DFT results

Task: estimate the rev-vdW-DF2 result for an antiparallel bilayer of SnS2 on H-MoTe2 midway between AbA BaC and AbA CbA stacking (sites lettered from the bottom, anions in capitals, strained to a common lattice) (remark: not checked against measurements; rough, as the gap is nearly or fully closed; sensitive to the choice of valence shells).
Answer: energy relative to AbA BaC stacking 25.63 meV per unit cell and van der Waals gap (distance between facing atomic planes) 3.279 Å

Task: estimate the rev-vdW-DF2 result for an antiparallel bilayer of ZrS2 on H-MoTe2 midway between AbA BaC and AbA CbA stacking (sites lettered from the bottom, anions in capitals, strained to a common lattice) (remark: not checked against measurements; rough, as the gap is nearly or fully closed; sensitive to the choice of valence shells).
Answer: energy relative to AbA BaC stacking 6.20 meV per unit cell and van der Waals gap (distance between facing atomic planes) 3.254 Å

Q: What does r2SCAN+rVV10 give for an antiparallel bilayer of MgCl2 on H-MoTe2 in AbA CbA stacking (sites lettered from the bottom, anions in capitals, strained to a common lattice) (remark: not checked against measurements)?
A: The energy relative to AbA BaC stacking is 6.91 meV per unit cell, the van der Waals gap (distance between facing atomic planes) is 3.498 Å, the electrostatic potential of the top vacuum region relative to the bottom one is 173.6 mV, the rigid-layer shear (C) mode frequency is 14.3 1/cm, the interlayer breathing mode of rigid layers is 32.6 1/cm and the net electron gain of the top layer from the bottom layer is -3.83 ×10¹² cm⁻².

Q: What does RPA@PBEsol on r2SCAN+rVV10 geometries give for an antiparallel bilayer of PtS2 on H-MoTe2 in AbA CbA stacking (sites lettered from the bottom, anions in capitals, strained to a common lattice) (remark: not checked against measurements; sensitive to the layer spacing, which this method didn't relax)?
A: The energy relative to AbA BaC stacking is 11.23 meV per unit cell.

Task: estimate the r2SCAN+rVV10 result for an antiparallel bilayer of HfS2 on H-MoTe2 with its upper layer shifted 5/6 of the cell's long diagonal from AbA AcB stacking (sites lettered from the bottom, anions in capitals, strained to a common lattice, AbA BaC is at 1/3) (remark: not checked against measurements; rough, as the gap is nearly or fully closed).
Answer: energy relative to AbA BaC stacking 38.02 meV per unit cell, van der Waals gap (distance between facing atomic planes) 3.624 Å and electrostatic potential of the top vacuum region relative to the bottom one -177.1 mV